DFT results

DFT-r2SCAN run on Zn3BeAl8O16 [P63mc], (10-12)-oriented surface (remark: may be polar) finished: surface energy σ = 1.96 J m-2
DFT-PBEsol run on Ta6AlSn [Pm-3], (312)-oriented surface finished: surface energy σ = 2.32 J m-2
r2SCAN+rVV10 run on nitrogen(III) fluoride [R3m], (10-11)-oriented surface finished: surface energy σ = 0.08 J m-2
DFT-r2SCAN run on ZnAl2GeSb4 [I-42m], (102)-oriented surface finished: surface energy σ = 0.63 J m-2
DFT-r2SCAN run on Ni2Be3Si [R3m], (11-20)-oriented surface, spin-paired calculation finished: surface energy σ = 2.05 J m-2
DFT-r2SCAN run on sodium tantalum oxide [R-3c], (01-12)-oriented surface finished: surface energy σ = 1.07 J m-2
DFT-r2SCAN run on Al6TeO12 [R-3], (0001)-oriented surface finished: surface energy σ = 1.54 J m-2
DFT-r2SCAN run on Mo5GeB2 [I4/mcm], (114)-oriented surface finished: surface energy σ = 2.66 J m-2
DFT-r2SCAN run on Sc4SiB4S [P-6m2], (21-30) surface finished: surface energy σ = 1.60 J m-2
DFT-r2SCAN run on wurtzite magnesium sulphide [P63mc], (10-10)-oriented surface finished: surface energy σ = 0.64 J m-2
r2SCAN+rVV10 run on NaSc2PS2 [R-3m], (0001)-oriented surface finished: surface energy σ = 0.83 J m-2
r2SCAN+rVV10 run on NaLiCa4Sb2O2 [I4/mmm], (111) surface finished: surface energy σ = 1.09 J m-2
DFT-PBEsol run on InSn4 [P6/mmm], (0001)-oriented surface finished: surface energy σ = 0.46 J m-2
DFT-r2SCAN run on Lu2MgO4 [Fd-3m], (100)-oriented surface finished: surface energy σ = 1.23 J m-2
DFT-r2SCAN run on cuspidine-type Gd4Ga2O9, (011)-oriented surface finished: surface energy σ = 1.11 J m-2
DFT-r2SCAN run on Cu3GaAl2O6 [P-3m1], (01-12)-oriented surface finished: surface energy σ = 0.97 J m-2
r2SCAN+U run on LiNiPO4 [Cmcm], (010) surface finished: surface energy σ = 0.86 J m-2
DFT-r2SCAN run on BeGaBO4 [R3], (01-12)-oriented surface (remark: may be polar) finished: surface energy σ = 1.49 J m-2
DFT-PBEsol run on ScTiOs2 [Fm-3m], (211) surface finished: surface energy σ = 2.85 J m-2
DFT-r2SCAN run on Mg2Ti3O8 [P-1], (101)-oriented surface finished: surface energy σ = 1.06 J m-2
r2SCAN+rVV10 run on Ga3GeSbAs2 [Pmn21], (100)-oriented surface finished: surface energy σ = 0.82 J m-2
DFT-r2SCAN run on Ba2Sn [P63/mmc], (11-23) surface finished: surface energy σ = 0.50 J m-2
r2SCAN+rVV10 run on β-NaFeO2-type zinc germanium dinitride, (110)-oriented surface finished: surface energy σ = 2.04 J m-2
DFT-r2SCAN run on HfZrCu [Fmmm], (110)-oriented surface finished: surface energy σ = 1.94 J m-2